Simulation summary

| formula | space group | case | method | remark | ΔE (vs. I4/mmm phase) [meV/atom] |
|---|---|---|---|---|---|
| HfPd2Cu | P4/mmm | - | HSE06 hybrid DFT | doubtful: it includes the strain energy of another functional's geometry | 49.26 |
| dimercury difluoride | F-43m | - | DFT-LDA | doubtful: it includes the strain energy of another functional's geometry | 429.5 |
| V2Al | Cmcm | - | RPA@r²SCAN | doubtful: it includes the strain energy of another functional's geometry | 23.22 |
| tin(II) selenide | P63mc | - | WC | doubtful: it includes the strain energy of another functional's geometry | 107.9 |
| TaZnAl2 | P4/mmm | - | DFT-LDA | doubtful: it includes the strain energy of another functional's geometry | 15.52 |
| La3Au2 | R-3c | - | AM05 | doubtful: it includes the strain energy of another functional's geometry | 63.21 |
| AgCu8 | P-31m | - | GGA-PBEsol | - | 7.64 |
| XeF2 | Fm-3m | - | HSE06+D3(BJ) | doubtful: it includes the strain energy of another functional's geometry | 1206 |
| PtAg3 | Pm-3m | - | RPA@r²SCAN | - | -6.89 |
| Rh2Al3 | P-3m1 | - | OFR2 | doubtful: it includes the strain energy of another functional's geometry | 33.50 |
| PuGa | R-3m | - | WC | not the ground state; doubtful: it includes the strain energy of another functional's geometry | 231.6 |
| VMo2 | P-3m1 | - | HSE06 hybrid DFT | doubtful: it includes the strain energy of another functional's geometry | 23.82 |
| Sr2InBi5 | Cmmm | - | rMS-RPBEl | doubtful: it includes the strain energy of another functional's geometry | 8.73 |
| MgIrLi2 | P4/mmm | - | HSE03 | doubtful: it includes the strain energy of another functional's geometry | 22.62 |
| TaMo6 | R-3m | - | r²SCAN+SOC | doubtful: it includes the strain energy of another functional's geometry | 3.84 |
| calcium dicarbide | P-1 | P-1 configuration 2 prior to optimization | PBEsol+D3 | doubtful: it includes the strain energy of another functional's geometry | 3.67 |